First-principles data

compound	space group	functional	result
FeCo4Ga5	P4/mmm	PET-OMat-S (machine-learned potential)	isotropic shear modulus μ (Hill approximation) 68.16 GPa; Young's modulus (Voigt–Reuss–Hill average) 180.7 GPa; elastic stiffness coefficient c11 219.9 GPa; elastic stiffness coefficient c12 154.7 GPa; elastic stiffness coefficient c13 144.0 GPa; elastic stiffness coefficient c33 231.7 GPa
Ag2Li3O4	C2/m, no. 12	MACE-MPA-0 (machine-learned potential)	isotropic shear modulus μ (Hill approximation) 34.55 GPa; Young's modulus (Voigt–Reuss–Hill average) 87.81 GPa; Γ-point frequency of the computational cell's topmost phonon branch 575.9 cm-1; Hill-averaged Poisson ratio 0.271; longitudinal wave speed cL in a polycrystal 4.764 km s⁻¹; polycrystalline shear wave velocity 2.671 km s⁻¹
La2SnO5	Pbam	PBEsol	isotropic shear modulus μ (Hill approximation) 67.93 GPa; Young's modulus (Voigt–Reuss–Hill average) 178.4 GPa; Hill-averaged Poisson ratio 0.313; longitudinal wave speed cL in a polycrystal 5.810 km s⁻¹; polycrystalline shear wave velocity 3.030 km s⁻¹; θD from elastic constants 425.3 K
AgAl4Cu4Rh	P4/m, no. 83	PET-MAD-S 1.6 (machine-learned potential)	isotropic shear modulus μ (Hill approximation) 59.47 GPa; Young's modulus (Voigt–Reuss–Hill average) 155.1 GPa; elastic stiffness coefficient c11 221.7 GPa; elastic stiffness coefficient c12 54.12 GPa; elastic stiffness coefficient c13 115.7 GPa; elastic stiffness coefficient c33 170.4 GPa
NbO8Sc2Ta	Immm, no. 71	MACE-MPA-0 (machine-learned potential)	isotropic shear modulus μ (Hill approximation) 86.31 GPa; Young's modulus (Voigt–Reuss–Hill average) 223.2 GPa; Γ-point frequency of the computational cell's topmost phonon branch 762.6 cm-1; Hill-averaged Poisson ratio 0.293; longitudinal wave speed cL in a polycrystal 7.282 km s⁻¹; polycrystalline shear wave velocity 3.939 km s⁻¹
BaCa3Cd8Sr4	R3m, no. 160	PET-OMat-S (machine-learned potential)	isotropic shear modulus μ (Hill approximation) 7.19 GPa; Young's modulus (Voigt–Reuss–Hill average) 19.10 GPa; elastic stiffness coefficient c11 34.82 GPa; elastic stiffness coefficient c12 19.48 GPa; elastic stiffness coefficient c13 13.77 GPa; elastic stiffness coefficient c33 17.82 GPa
Al6NiRh5	Immm, no. 71	PET-OMat-S (machine-learned potential)	isotropic shear modulus μ (Hill approximation) 58.93 GPa; Young's modulus (Voigt–Reuss–Hill average) 159.6 GPa; Hill-averaged Poisson ratio 0.354; longitudinal wave speed cL in a polycrystal 5.839 km s⁻¹; polycrystalline shear wave velocity 2.777 km s⁻¹; θD from elastic constants 392.4 K
Co8Cu	I4/mmm, no. 139	MEAM (force field)	isotropic shear modulus μ (Hill approximation) 83.80 GPa; Young's modulus (Voigt–Reuss–Hill average) 219.1 GPa; elastic stiffness coefficient c11 313.7 GPa; elastic stiffness coefficient c12 121.5 GPa; elastic stiffness coefficient c13 142.4 GPa; elastic stiffness coefficient c33 267.2 GPa
As3STe4Y8	R-3m, no. 166	PET-OMat-S (machine-learned potential)	isotropic shear modulus μ (Hill approximation) 37.18 GPa; Young's modulus (Voigt–Reuss–Hill average) 94.09 GPa; elastic stiffness coefficient c11 113.3 GPa; elastic stiffness coefficient c12 35.60 GPa; elastic stiffness coefficient c13 50.04 GPa; elastic stiffness coefficient c33 103.7 GPa
HfN5Ti3Zr	I4mm, no. 107	PET-OMAD-S (machine-learned potential)	isotropic shear modulus μ (Hill approximation) 151.1 GPa; Young's modulus (Voigt–Reuss–Hill average) 379.8 GPa; elastic stiffness coefficient c11 459.0 GPa; elastic stiffness coefficient c12 220.3 GPa; elastic stiffness coefficient c13 112.0 GPa; elastic stiffness coefficient c33 538.1 GPa
stannite Ag2S4SnZn	-	r2SCAN	isotropic shear modulus μ (Hill approximation) 17.96 GPa; Young's modulus (Voigt–Reuss–Hill average) 49.13 GPa; elastic stiffness coefficient c11 72.20 GPa; elastic stiffness coefficient c12 55.39 GPa; elastic stiffness coefficient c13 54.34 GPa; elastic stiffness coefficient c33 86.88 GPa
Ag2Ca4GaZn	R-3m, no. 166	MACE-MPA-0 (machine-learned potential)	isotropic shear modulus μ (Hill approximation) 18.78 GPa; Young's modulus (Voigt–Reuss–Hill average) 47.27 GPa; elastic stiffness coefficient c11 61.51 GPa; elastic stiffness coefficient c12 20.51 GPa; elastic stiffness coefficient c13 16.22 GPa; elastic stiffness coefficient c33 64.42 GPa
CdS2TeZn2	Imm2, no. 44	MACE-MPA-0 (machine-learned potential)	isotropic shear modulus μ (Hill approximation) 20.66 GPa; Young's modulus (Voigt–Reuss–Hill average) 54.68 GPa; Hill-averaged Poisson ratio 0.323
InPd2Sr	P63/mmc, no. 194	PET-OMat-S (machine-learned potential)	isotropic shear modulus μ (Hill approximation) 23.14 GPa; Young's modulus (Voigt–Reuss–Hill average) 58.85 GPa; elastic stiffness coefficient c11 106.8 GPa; elastic stiffness coefficient c12 52.69 GPa; elastic stiffness coefficient c13 16.29 GPa; elastic stiffness coefficient c33 48.70 GPa
F3Li2MoNaO3	R3, no. 146	PBEsol	isotropic shear modulus μ (Hill approximation) 30.28 GPa; Young's modulus (Voigt–Reuss–Hill average) 76.49 GPa; elastic stiffness coefficient c11 98.77 GPa; elastic stiffness coefficient c12 34.09 GPa; elastic stiffness coefficient c13 28.76 GPa; elastic stiffness coefficient c33 103.2 GPa
MoN3Y	Ama2, no. 40	PET-OMat-S (machine-learned potential)	isotropic shear modulus μ (Hill approximation) 57.14 GPa; Young's modulus (Voigt–Reuss–Hill average) 149.7 GPa; Hill-averaged Poisson ratio 0.310; longitudinal wave speed cL in a polycrystal 6.377 km s⁻¹; polycrystalline shear wave velocity 3.347 km s⁻¹; θD from elastic constants 454.2 K